- Ga2O3 in the amorphous phase, O atom (bonded to 3 Ga; 3.52 Å from the defect) at an O vacancy (charge +2; the missing O was bonded to 3 Ga; nearest metals Ga at 1.8 Å, Ga at 2.2 Å, Ga at 2.4 Å, Ga at 2.4 Å and Ga at 3.2 Å): HSE06 on r²SCAN geometries (remark: such values missed their lab check; a learned potential made the glass; includes a lasting rearrangement of the glass) ¹⁷O C_Q 5.83 MHz
- wurtzite AlN (P63mc), Ge on Al's site next to interstitial N, in its lowest form at each charge: HSE (remark: not checked against measurements) ΔEf (q = +1, EF = E_VBM) at a hydrostatic volume change ΔV/V0 = -1.5% 238 meV, ΔEf (q = +1, EF = E_VBM) at a hydrostatic volume change ΔV/V0 = +1.5% -230 meV, strain-induced shift in formation energy under -2% in-plane biaxial strain on (001), q = +1, EF = E_VBM 464 meV, strain-induced shift in formation energy under +2% in-plane biaxial strain on (001), q = +1, EF = E_VBM -439 meV, ΔE_form (-1% strain, uniaxial stress ∥ [100], q = +1, EF at VBM, most stable orientation) 10 meV, ΔE_form (+1% strain, uniaxial stress ∥ [100], q = +1, EF at VBM, most stable orientation) -114 meV
- the reaction W((CH3)3CN)2(N(CH3)2)2* → W((CH3)3CN)(N(CH3)2)2* + (CH3)3CN* on Si-terminated tetragonal WSi2(112): RPBE//rev-vdW-DF2 Ea from the adsorbed reactant 2.21 eV, transition-state energy relative to the gas-phase reactant 2.13 eV
- amorphous Ta2O5 with 4.7×10¹⁴ OH/cm², reaction aniline → NHPh* + H* (by N-H scission), 1.27 nm² slab cell, gas phase at 10 Pa: transition-state theory on r²SCAN+rVV10 (remark: this method missed its lab check on sticking probabilities; one patch of a glass that a learned potential made; the product can fall back, so it assumes a further step that takes 1 s; the slab has a lower form; with estimated vibrations) lg(r_net / s⁻¹) per site, competing pathways excluded, T = 150 °C -10.5, lg(r_net / s⁻¹) per site, competing pathways excluded, T = 250 °C -9.3, lg(r_net / s⁻¹) per site, competing pathways excluded, T = 350 °C -10.0, lg(r_net / s⁻¹) per site, competing pathways excluded, T = 450 °C -10.6
- a Ga dangling bond (backed by three N) with added F near the interface of SiO2 on the polar faces of Al0.25Ga0.75N, 0.5 Å into the Al0.25Ga0.75N from interface 1, the metal face, (0001), of Al0.25Ga0.75N against SiO2: HISS (remark: one site in one model; a lower structure may be missing; the passivant doesn't stay bonded at the defect; the defect moves or rebonds away from this site; the same calculation in HSE06 missed its lab check) thermodynamic charge-state transition energy (0/-1) from the valence band top of Al0.25Ga0.75N 4.25 eV
- the reaction Ru(C2H5)Cp(CO)2* + H* → RuCp(CO)2* + C2H6* on Ru(0001): rev-vdW-DF2 r(Ru···C) of the scissile bond in the transition structure 2.32 Å, length of the forming C-H bond in the transition state 1.64 Å, abs(ν_imag) at the TS, rigid slab 573 cm⁻¹, net adsorbate charge at the transition state from Bader analysis -0.72 e, ZPVE correction to the forward barrier height -0.05 eV
- SiH2Cl2 adsorbed on bare Pt(111), coverage 0.94 per nm², reacted: split into SiCl2 (on Pt) and 2 × H (on Pt), 2 Si-H bonds opened: vdW-DF2 d_min(Si_ads-Pt_surf) 2.34 Å
- MoO2Br adsorbed on Mo(110): rev-vdW-DF2 (remark: some starts fell apart, so it may be short-lived) minimum Mo-Mo bond length between adsorbate and surface 2.47 Å, d_min(Br–Mo), adsorbate Br to surface Mo 2.72 Å, d_min(O–Mo), adsorbate O to surface Mo 2.12 Å, r(Mo–Br) within the adsorbate 2.49 Å, r(Mo–O) within the adsorbate 2.16 Å
- Al6Re (#63), aluminum atoms randomly occupying rhenium lattice sites, mean over directions with stationary atoms, defect-to-lattice-site ratio 6.1:100, or 43% of the rhenium positions: PBEsol + Kubo-Greenwood (remark: not checked against measurements; the perfect host distorts too) residual resistivity ρ0 80.8 μΩ-cm, residual electrical resistivity normalized by defect concentration 13 μΩ cm per % of sites
- F_O in low-density a-InGaZnO4 (4.75 g/cm³), O site coordinated by one Ga (1.88 Å), one Zn (2.01 Å) and two In (2.26, 2.45 Å) in the pristine host: HISS (remark: a learned potential made the glass; not checked against measurements; one site in one model) energy of reaction of ½F2 with the oxygen vacancy of charge 0 to give a filled site of charge +1 (Fermi level at the bottom of the conduction band, negative if energetically favourable) -4.79 eV, energy of reaction of ½F2 with the oxygen vacancy of charge +2 to give a filled site of charge +1 (Fermi level at the bottom of the conduction band, negative if energetically favourable) -5.57 eV
- unsupported (001) slab of rutile GeO2 (space group P42/mnm) containing 7 cation layers, before adsorption: PBEsol on r²SCAN+rVV10 geometries (remark: not checked against measurements) surface formation energy (mean of both faces) 2.20 J/m², formation energy from the bulk rutile polymorph (P42/mnm) 760.7 meV per cation, abs. face-to-face vacuum-level offset 0.00 eV
- one Hf atom filling a single Ir vacancy 0.3 Å beneath the Al/Ir-terminated (110) facet of IrAl: r²SCAN+rVV10 on rescaled rev-vdW-DF2 geometries (remark: the same calculation in rev-vdW-DF2 missed its lab check on pure metals) formation energy of substitutional Hf on the Ir site (referenced to the elemental solids) 0.24 eV, segregation energy E_seg with respect to the same type of site at a depth of 4.4 Å (negative if this site is favoured) -2.03 eV
- bare W(110), H2 adsorbed on a full inhibitor layer of hexafluoroacetylacetone (enol) (bound by Hhfac → C5HO2F6* + ½ H2; 2.0 per nm²), 1.48 nm² cell: r²SCAN+rVV10 (remark: this method missed its lab check on layers' densities and losses; the adsorbed molecule has a nearly broken bond) ΔE_ads for the molecularly adsorbed state (negative = stable) -0.66 eV
- reaction CoCp(CO)* → Co(Cp)* + CO* on Co/Si-terminated CoSi(100): RPBE//rev-vdW-DF2 Ea from the adsorbed reactant 0.36 eV
- H-terminated Ge(110) (one H per surface Ge atom), etch step (*Ge)(*GeH)2GeH + HBr(g) → (*Ge)(*GeH)2GeBr + H2(g) (HBr replacing H), periodic slab with a lateral area of 1.36 nm²: HSE06-D3(BJ)//r²SCAN+rVV10 (remark: its k-points omit Γ, so the gap may be too wide) lowest unoccupied eigenvalue of the reacted slab, referenced to the vacuum level, with no gas-phase products present -2.93 eV
- elementary step CoH(PF3)2* + * → CoH(PF3)* + PF3* on Si-terminated CoSi2(111): harmonic transition-state theory on r²SCAN+rVV10//rev-vdW-DF2 (remark: the same calculation in rev-vdW-DF2 missed its lab check on barriers) 200 °C forward rate constant, log10(k/s⁻¹) 4.8, 300 °C forward rate constant, log10(k/s⁻¹) 6.1, 400 °C forward rate constant, log10(k/s⁻¹) 7.1, base-10 logarithm of the per-site reverse rate constant in s⁻¹ at 300 °C and unit coverages -2.2
- the aqueous equilibrium [Ce(H2O)9]⁴⁺ + H3SiO4⁻ ⇌ [Ce(H3SiO4)(H2O)7]³⁺ + 2 H2O, ligand, in any protonation state: silicate: ωB97M-V/SMD//B3LYP-D4 with no outer waters (remark: this method missed its lab check; the method's mean absolute error on like measurements is 8.1 log units) lg K for complex formation at 25 °C 24.5, ΔrG° at 25 °C -139.8 kJ mol⁻¹
- 4H-SiC (#186), H interstitial, minimum-energy geometry along the jump path: r²SCAN (remark: a rival form or path lies close; not checked against measurements) relaxation volume in charge state -1 with the Fermi level at the valence band maximum 2.6 Å3, relaxation volume in charge state -1 with the Fermi level at the conduction band minimum 2.2 Å3
- Gd-doped wurtzite Al0.75Sc0.25N with Gd on 4.17% of cation sites, stress-free, one Al34Sc12Gd2N48 SQS, homogeneous ferroelectric reversal along the path through the layered-hexagonal nonpolar reference: LDA Ps = ΔP/2 along the c axis 113.7 μC/cm2
- amorphous HfO2 with 6.7×10¹⁴ OH/cm², inhibitor layer of pyrrole (bound by pyrrole + OH* → C4H4N* + H2O), lateral cell area: 1.19 nm²: optB88-vdW//r²SCAN+rVV10 (remark: r2SCAN+rVV10 missed its lab check on layers' densities and losses; one patch of a glass that a learned potential made; the full layer is unfavourable at 200 °C and 100 Pa) ΔE_rxn per added molecule, 2.5 → 3.3 nm⁻² 0.31 eV, ΔE_rxn per added molecule, 3.3 → 4.2 nm⁻² 1.08 eV
- Sc + Cs system (two neutral atoms in free space), lowest-energy spin-unrestricted solution found: scalar-relativistic r²SCAN (remark: spin-contaminated, so the true ground state's may differ) N↑ − N↓ at 0.35 Å separation 0.00, N↑ − N↓ at 1.5 Å separation 2
- amorphous ternary oxide containing indium and gallium in a mole ratio of 1 to 1, H atom (of a hydroxyl; nearest O at 0.980 and 2.14 Å; its O has In at 2.18 Å (which has 6 O), In at 2.22 Å (6 O), In at 2.38 Å (7 O)) at interstitial H (charge +1; as a hydroxyl; nearest metals In at 2.6 Å, In at 2.7 Å, In at 2.7 Å, In at 3.0 Å and Ga at 3.0 Å): LAK on r²SCAN geometries (remark: such values missed their lab check, which had only other elements; a learned potential made the glass; includes a lasting rearrangement of the glass) ²H quadrupolar coupling constant (C_Q) 0.253 MHz, ηQ 0.00
- dried amorphous SiO2 surface with strained, exposed Si and a free OH density of 1.4 nm⁻², C atom (in CH3O; bonded to 3 H and O) of reacted SiPh(OMe)3 (split into C8H11O2Si (on O) and CH3O (on Si)), surface coverage 0.69 nm⁻²: r²SCAN ΔSCF on r²SCAN+rVV10 geometries (remark: not checked against measurements; one small patch, and a learned potential made the glass; the surface is metastable, as it has a lower form; other products may be lower) core-level C 1s binding-energy shift (relative to C bonded to 3 H and O in gaseous SiPh(OMe)3) -0.54 eV, initial-state part of the C 1s shift (relative to C bonded to 3 H and O in gaseous SiPh(OMe)3) 0.11 eV, final-state (screening) part of the C 1s shift (relative to C bonded to 3 H and O in gaseous SiPh(OMe)3) -0.65 eV
- CH3OH adsorbed on Al-terminated RuAl(100): detailed balance with unit sticking on rev-vdW-DF2 (remark: this method missed its lab check on binding energies) lg(k_des/s⁻¹) at T = 200 °C 8.7, lg(k_des/s⁻¹) at T = 300 °C 9.9, lg(k_des/s⁻¹) at T = 400 °C 10.8
- Zr-doped InGaZnO4 (R3m, 11.1% of Ga sites substituted, 1.4×10²¹ cm⁻³), crystal with separate Ga and Zn layers, neutral dopants in a periodic supercell, undoped r2SCAN lattice parameters, without SOC: LAK on r²SCAN geometries (remark: the same calculation in HSE06 missed its lab check) calculated Eg(doped) − Eg(undoped), taken between host-like band edges 0.129 eV
- wurtzite Zn0.67Mg0.33O with Y on 8.33% of the cation sites and compensating vacancies on 4.17% of the cation sites, stress-free, one quasi-random Zn26Mg16Y4O48 cell, lowest unconstrained path found for polarization reversal in 48 formula units: HSE06 on r²SCAN+rVV10 geometries (remark: not checked against measurements) ferroelectric switching barrier 53.8 meV per formula unit
- H-terminated Si(111) (one H per surface Si atom), etch step (*Si)3SiH + I(g) → (*Si)3Si• + HI(g) (I• taking H), periodic slab with a lateral area of 1.15 nm²: HSE06-D3(BJ)//r²SCAN+rVV10 with a CCSD(T) cluster correction (remark: not checked against measurements; without the halogen atom's spin-orbit coupling) reactant adsorption energy (negative if bound) -0.28 eV, reaction energy from separated reactants to separated products 0.17 eV
- wurtzite BeO, As replacing Be: HSE ZPL (h⁺ capture at q = 0) 5.21 eV, reorganization energy for hole capture by the q = 0 defect 1.72 eV, mean phonon energy ħω for hole capture at q = 0 77 meV, lower-bound Huang-Rhys factor for capture of a hole by the defect with charge 0 22.2, ΔEb (classical, nonradiative hole capture, q = 0) 1.77 eV, luminescence peak if a centre of charge 0 captures a hole radiatively 3.49 eV
- Hf–O bond cleavage in Hf(OH)3-OHf(OH)3 (a cluster model of HfO2) by HCl in aqueous solution, 3 additional explicit water molecules, 1 M preassociated etchant, incoming ligand binds to the metal first: LC-ωPBE-D3(BJ)/SMD//B3LYP-D4 (remark: this method missed its lab check; includes the metal's uptake of water; the metal may hold too few waters; forms with a further bridge, which can be much lower, were left out) ΔG of the reactant complex vs. separated reactants (25 °C) -113.2 kJ mol⁻¹, activation free energy from the separated reactants to the first transition state (Hf–Cl bond formation) at 25 °C -99.6 kJ mol⁻¹, G(intermediate) − G(separated reactants) at 25 °C (bond intact, new non-aqua ligand on the metal) -143.6 kJ mol⁻¹, ΔG_TS2 relative to the free reactants (Hf-O breaking, T = 25 °C) -86.5 kJ mol⁻¹, Gibbs free energy of the product complex relative to the separated reactants at 25 °C -97.4 kJ mol⁻¹
- interstitial La in organosilicate glass (SiCOH) with CH2 making up a quarter of the inter-silicon bridges, in charge state +3, EF = (E_VBM + E_CBM)/2, averaged over the most favourable site per cell: r²SCAN (remark: not checked against measurements; the glass is a bond-switching model) E_sol (ref. bulk La) 2.03 eV, solution energy with a gas-phase La atom as reference -1.90 eV
- a 5-atom Rh cluster on Rh(111), lowest heaped or upright form: GGA-PBEsol minimum intra-cluster Rh-Rh bond length 2.51 Å, closest contact with a surface Rh atom 2.47 Å, qB(cluster) 0.10 e, Σm_Hirshfeld over the cluster atoms (spin only) 1.9 μ_B, cluster/support interaction energy with the isolated cluster kept at its adsorbed geometry (positive for attraction) 11.15 eV
- bare TiN(100), tricarbonyl(trimethylenemethane)ruthenium adsorbed, 1.16 nm² cell, gas at 10 Pa: transition-state theory on r²SCAN+rVV10 (remark: not checked against measurements) log10 θeq of the intact molecule at 250 °C, neglecting reactions -1.0